At the transition-state theory on optB88-vdW//r2SCAN+rVV10 level, the reaction Ru(EtCp)2 → C14H17Ru* + H* (by C-H scission, on the surface's metal atoms; Ru(EtCp)2 = bis(ethylcyclopentadienyl)ruthenium) at a full inhibitor layer of butanethiol (bound by BuSH → C4H9S* + ½ H2; 5.3 per nm²) on tungsten (110) surface with an ordered (2×1) oxygen adlayer in three-fold hollows at half-monolayer coverage (surface cell area 1.70 nm², p = 10 Pa) (remark: not checked against measurements; from a constrained structure, not a true saddle; with estimated vibrations) shows an Arrhenius activation energy for reaction from the adsorbed state (250 °C) of 6.41 eV, a log10 k_fwd (k_fwd in s⁻¹, adsorbed reactant) at 250 °C of -48.2 and a log10 of the reaction probability at 250 °C of -59.7. At the optB88-vdW//r2SCAN+rVV10 level, the reaction [C6H5N]H* + Ru(EtCp)2 → [C6H5N]Ru(EtCp)* + EtCpH (Ru(EtCp)2 = bis(ethylcyclopentadienyl)ruthenium) at a full inhibitor layer of aniline (bound by aniline → C6H6N* + H*; 1.4 per nm²) on dried amorphous SiO₂ with 1.4 × 10¹⁴ free OH/cm² and strained, exposed surface Si (surface cell area 1.45 nm²) (remark: not checked against measurements; one patch of a glass that a learned potential made; the slab has a lower form) shows a transition-state energy relative to the separated reactants of 1.61 eV, a barrier height measured from the adsorbed state of 2.83 eV, a ΔE_rxn (separated reactants → adsorbed products) of 0.58 eV and an overall energy change of reaction from isolated reactants to isolated products of 1.66 eV. According to optB88-vdW//r2SCAN+rVV10, the reaction SiMe2Cl2 → SiC2H6Cl* + Cl* (SiMe2Cl2 = dichlorodimethylsilane) on clean Cu(111) (surface cell area 0.88 nm²) (remark: r2SCAN+rVV10 missed its lab check on barriers) has a barrier height measured from the adsorbed state of 0.95 eV and a transition-state energy relative to the separated reactants of 0.44 eV. According to HSE06-D3(BJ)//r2SCAN+rVV10, the reaction Ru(EtCp)* + H2 → RuH* + EtCpH on amorphous TiO2 with 4.1 OH per nm², carrying the product of O-H* + Ru(EtCp)(NC4H4) → O-Ru(EtCp)* + pyrrole (1.46 nm² cell) (remark: not checked against measurements; one patch of a glass that a learned potential made) has an overall energy change of reaction from isolated reactants to isolated products of 2.23 eV. At the transition-state theory on rev-vdW-DF2//r2SCAN+rVV10 level, the reaction [C2H5S]* + MoCl5 → Cl* + [C2H5S]MoCl4* at a full inhibitor layer of diethyl disulfide (bound by Et2S2 → 2 C2H5S*; 2.8 per nm²), less one molecule per cell, on clean TiN(100) (surface cell area 1.78 nm², p = 10 Pa) (remark: not checked against measurements; from a constrained structure, not a true saddle; in the adsorbed product the ligand only bridges to the surface; the adsorbed precursor is ionized, so this holds only at about one per cell; with estimated vibrations) shows a log10(r_net / s⁻¹) per site at 250 °C, competing reactions neglected of 4.1, a log10(r_net / s⁻¹) per site at 400 °C, competing reactions neglected of 4.1 and a log10(r_net / s⁻¹) per site at 550 °C, competing reactions neglected of 3.4. At the transition-state theory on r2SCAN+rVV10 level, the reaction O-H* + InMe3 → O-InMe2* + CH4 (InMe3 = trimethylindium) at a full inhibitor layer of aniline (bound by aniline + OH* → C6H6N* + H2O; 4.2 per nm²) on amorphous HfO₂ with 6.7 OH/nm² (surface cell area 1.19 nm², p = 10 Pa) (remark: not checked against measurements; one patch of a glass that a learned potential made; with estimated vibrations) shows a log10(r_net / s⁻¹) per site at 150 °C, competing reactions neglected of -11.6, a log10(r_net / s⁻¹) per site at 250 °C, competing reactions neglected of -10.0 and a log10(r_net / s⁻¹) per site at 350 °C, competing reactions neglected of -8.9. According to transition-state theory on HSE06-D3(BJ)//r2SCAN+rVV10, the reaction Ru(chd)(CO)2* + H2 → Ru(chd)(CO)2(H2) (which leaves the surface) on β-Si3N4(0001) with 6.0 OH and 6.0 NH per nm², carrying the product of Ru(chd)(CO)3 → Ru(chd)(CO)2* + CO (1.50 nm² cell, gas at 10 Pa) (remark: not checked against measurements; the reference surface relaxed to a lower form; the slab has a lower form) has an Arrhenius activation energy for reaction from the adsorbed state (250 °C) of 0.42 eV, a log10 k_fwd (k_fwd in s⁻¹, adsorbed reactant) at 250 °C of 8.3, a log10 of the back-reaction rate constant in s⁻¹ at 250 °C of 7.7 and a log10 of the reaction probability at 250 °C of -4.7. At the transition-state theory on optB88-vdW//r2SCAN+rVV10 level, the reaction O-H* + MoCl5 → O-MoCl4* + HCl at a full inhibitor layer of acetylacetone (enol) (bound by Hacac + OH* → C5H7O2* + H2O; 3.6 per nm²), less one molecule per cell, on amorphous Al₂O₃ with 7.2 OH/nm² (surface cell area 1.11 nm², p = 10 Pa) (remark: not checked against measurements; from a constrained structure, not a true saddle; one patch of a glass that a learned potential made; the slab has a lower form; the top may be a constrained point on the way into the layer; with estimated vibrations) shows an Arrhenius activation energy for reaction from the adsorbed state (400 °C) of 0.38 eV, a log10 k_fwd (k_fwd in s⁻¹, adsorbed reactant) at 400 °C of 9.2 and a log10 of the reaction probability at 400 °C of -1.6. At the transition-state theory on rev-vdW-DF2//r2SCAN+rVV10 level, the reaction [C4H12NSi]* + Hf(NMe2)4 → NMe2* + [C4H12NSi]Hf(NMe2)3* (Hf(NMe2)4 = tetrakis(dimethylamido)hafnium) at a full inhibitor layer of bis(dimethylamino)dimethylsilane (bound by SiMe2(NMe2)2 → SiC4H12N* + C2H6N*; 1.3 per nm²) on bare cubic TaN(100), distorted (1.54 nm² cell, gas at 10 Pa) (remark: not checked against measurements; from a constrained structure, not a true saddle; its electronic state is in doubt; the final products' energy is unknown; the ideal slab's distortion is peculiar to this cell; with estimated vibrations) shows a log10(r_net / s⁻¹) per site at 150 °C, competing reactions neglected of -41.1, a log10(r_net / s⁻¹) per site at 250 °C, competing reactions neglected of -34.9 and a log10(r_net / s⁻¹) per site at 350 °C, competing reactions neglected of -30.7. At the transition-state theory on rev-vdW-DF2//r2SCAN+rVV10 level, the reaction O-H* + MoO2Cl2 → O-MoO2Cl* + HCl at a full inhibitor layer of acetylacetone (enol) (bound by Hacac + OH* → C5H7O2* + H2O; 2.8 per nm²) on OH-terminated wz-CoO(0001), 5.7 bridge-bonded OH per nm², a model for cobalt's native oxide (surface cell area 1.40 nm², p = 10 Pa) (remark: not checked against measurements; from a constrained structure, not a true saddle; the top may be a constrained point on the way into the layer; the true top may be higher; this method nearly closes the oxide's gap; with estimated vibrations) shows an Arrhenius activation energy for reaction from the adsorbed state (400 °C) of 1.69 eV, a log10 k_fwd (k_fwd in s⁻¹, adsorbed reactant) at 400 °C of -0.3 and a log10 of the reaction probability at 400 °C of -1.3. According to transition-state theory on optB88-vdW//r2SCAN+rVV10, the reaction MoF6 → MoF4* + F* + F* at a full inhibitor layer of butanal (bound by butanal → C4H7O* + ½ H2; 5.9 per nm²), less one molecule per cell, on clean Mo(110) (surface cell area 1.54 nm², p = 10 Pa) (remark: not checked against measurements; from a constrained structure, not a true saddle; the adsorbed precursor is ionized, so this holds only at about one per cell; the inhibitors move aside, over an unknown barrier; the rate leaves out the wait in a deeper state, so may be far too fast; the top may be a constrained point on the way into the layer; with estimated vibrations) has an Arrhenius activation energy for reaction from the adsorbed state (400 °C) of 0.70 eV and a log10 k_fwd (k_fwd in s⁻¹, adsorbed reactant) at 400 °C of 7.0. At the r2SCAN+rVV10 level, (cyclopentadienyl)tris(dimethylamido)hafnium adsorbed on NH₂/H-terminated Si(100)-(2×1) (one of each per dimer, all NH₂ on the same side of the dimer row) (surface cell area 1.18 nm²) shows a Δμ per cell on adsorption (positive for positive end outward) of 0.27 e Å, a zero-point correction to the adsorption energy, ΔE_ZPE of 0.04 eV and a harmonic ΔS of adsorption at 250 °C and 1 bar of -219 J/(mol K). According to transition-state theory on optB88-vdW//r2SCAN+rVV10, the reaction MoF6 → MoF5* + F* on clean Ru(10-10) (surface cell area 0.92 nm², p = 10 Pa) (remark: r2SCAN+rVV10 missed its lab check on sticking probabilities; its electronic state is in doubt; r2SCAN+rVV10's magnetism here may be an artefact) has an Arrhenius activation energy for reaction from the adsorbed state (250 °C) of 0.17 eV, a log10 k_fwd (k_fwd in s⁻¹, adsorbed reactant) at 250 °C of 11.7, a log10 of the back-reaction rate constant in s⁻¹ at 250 °C of 6.1 and a log10 of the reaction probability at 250 °C of 0.0.